Simulation summary

Q: What does r2SCAN+rVV10 give for La4BiAs3 (space group Pmmm)?
A: The g(E_F) is 0.045 per eV per atom.

Task: estimate the DFT (r2SCAN) result for V8Al3 (space group C2/m).
Answer: g(E_F) 0.85 per eV per atom

Task: estimate the DFT (r2SCAN) result for Zr4CoCuP2 (space group Pm).
Answer: g(E_F) 0.53 per eV per atom

Task: estimate the DFT (r2SCAN) result for Mn2Ir5GeB2 (space group P4/mbm).
Answer: g(E_F) 0.16 per eV per atom

Task: estimate the DFT (r2SCAN) result for Ti2Rh5Ir (space group Pbam).
Answer: g(E_F) 0.74 per eV per atom

Task: estimate the DFT (r2SCAN) result for Nb2PdIn (space group Pmma).
Answer: g(E_F) 0.53 per eV per atom

Q: What does DFT (r2SCAN) give for CaAuAl6 (space group P4/mmm)?
A: The g(E_F) is 0.15 per eV per atom.

Task: estimate the DFT (r2SCAN) result for ScCoGa2 (space group Pnma).
Answer: g(E_F) 0.60 per eV per atom

Q: What does r2SCAN+rVV10 give for LaYTeS (space group R3m)?
A: The g(E_F) is 0.14 per eV per atom.

Q: What does DFT (r2SCAN) give for BaPdAl2 (space group Cmcm)?
A: The g(E_F) is 0.50 per eV per atom.

Q: What does DFT (r2SCAN) give for FeAuSn2 (space group P-3m1)?
A: The g(E_F) is 0.41 per eV per atom.

Q: What does r2SCAN+rVV10 give for La2FeC (space group Immm)?
A: The g(E_F) is 0.56 per eV per atom.

Task: estimate the DFT (r2SCAN) result for Ca2Pd5Zn2Sb (space group P4/mbm).
Answer: g(E_F) 0.23 per eV per atom

Task: estimate the DFT (r2SCAN) result for Zr2MoSi2 (space group P4/mbm).
Answer: g(E_F) 0.31 per eV per atom

Task: estimate the DFT (r2SCAN) result for Ca2Ag2Al3 (space group C2/m).
Answer: g(E_F) 0.43 per eV per atom

Q: What does DFT (r2SCAN) give for Sr3ZnRhO6 (space group R-3c)?
A: The g(E_F) is 0.42 per eV per atom.

Q: What does DFT (r2SCAN) give for Ti2PtGa (space group P4/mmm)?
A: The g(E_F) is 0.73 per eV per atom.

Task: estimate the DFT (r2SCAN) result for CaScTiIr2 (space group I-4m2).
Answer: g(E_F) 0.53 per eV per atom

Q: What does DFT (r2SCAN) give for Hf5Ru4Au (space group P4/mmm)?
A: The g(E_F) is 0.32 per eV per atom.

Q: What does DFT (r2SCAN) give for LaCu2Al (space group P6_3/mmc)?
A: The g(E_F) is 0.70 per eV per atom.

Q: What does r2SCAN+rVV10 give for K3Ag2Cl7 (space group I4/mmm)?
A: The g(E_F) is 0.17 per eV per atom.

Task: estimate the r2SCAN+rVV10 result for Sr8Bi5S (space group I-4).
Answer: g(E_F) 0.51 per eV per atom

Q: What does DFT (r2SCAN) give for TiPd5In4 (space group P4/mmm)?
A: The g(E_F) is 0.41 per eV per atom.

Q: What does DFT (r2SCAN) give for Sc2Hf4Sn3N3 (space group C2/c)?
A: The g(E_F) is 0.35 per eV per atom.

Task: estimate the DFT (r2SCAN) result for ThMgGe2 (space group I4/mmm).
Answer: g(E_F) 0.088 per eV per atom

Task: estimate the DFT (r2SCAN) result for BaAu6Sb4 (space group P-6).
Answer: g(E_F) 0.36 per eV per atom

Task: estimate the DFT (r2SCAN) result for La2RhIrAl4 (space group Amm2).
Answer: g(E_F) 0.63 per eV per atom

Task: estimate the DFT (r2SCAN) result for MgPdZn3 (space group P2_1/m).
Answer: g(E_F) 0.23 per eV per atom

Q: What does DFT (r2SCAN) give for Sc3InP (space group Pm-3m)?
A: The g(E_F) is 0.44 per eV per atom.

Task: estimate the DFT (r2SCAN) result for Ti2MoRu (space group P4/mmm).
Answer: g(E_F) 0.89 per eV per atom

Q: What does DFT (r2SCAN) give for ZrRu2RhB (space group P4/mmm)?
A: The g(E_F) is 0.34 per eV per atom.

Task: estimate the DFT (r2SCAN) result for C15 Laves phase CeIr2.
Answer: g(E_F) 1.36 per eV per atom